First-principles data

O-site F in amorphous Ga-Zn mixed oxide ([Ga]:[Zn] = 1:1) (at an O site originally bonded to Ga at 1.83 Å, Ga at 1.88 Å, Zn at 1.99 Å) was studied in DFT-HSE06 (remark: a learned potential made the glass; not checked against measurements; one site in one model), where its Fermi level, counted upwards from the conduction band minimum, at which the ion takes two electrons and parts into a neutral O vacancy and a distant ion (charge +1) equals 0.20 eV.

Within ωB97M-V/SMD//B3LYP-D4, the first transition state in the aqueous cleavage of the Si-N bond of Si(NH2)3-NH2 (a cluster model of silicon nitride) by acid hydrolysis with H3O⁺ (1 further explicit water, etchant at 1 mol/L, associative path; at this point: Si-O forms) is found to have a Wiberg bond index (WBI) for the Si-N bond to the departing group of 0.49, an intrinsic atomic orbital partial charge on the central silicon atom of 1.75 e, a partial charge on the leaving nitrogen from intrinsic atomic orbital analysis of -0.77 e and a Wiberg bond order of the Si–O bond being formed of 0.18.

Within DFT-PBEsol, hexagonal Ge3N4 (P63/m) (β-Si3N4-type structure, in tension along [0001], other stresses relaxed) (remark: not checked against measurements) is found to have a critical engineering strain εc at peak tensile stress of 20 %.

Aluminum replacing titanium paired with fluorine replacing oxygen in rutile O2Ti (P42/mnm) (charge 0, atom: Al with 5 O at 1.87 to 1.94 Å and 1 F at 1.91 Å, part of the defect) was studied in HSE06 ΔSCF on r2SCAN geometries (remark: such values missed their lab check, which had only other elements), where its Al 2p core-level binding energy shift relative to substitutional Al on the Ti site in charge state -1 equals 0.26 eV.